DFT results

MgSnZn6O8 (Cm) by DFT (r2SCAN) (remark: doubtful: the cell and its end members may not have kept one structure) → mixing enthalpy with respect to Cm MgZn3O4 and Cm SnZn3O4 38.01 meV per atom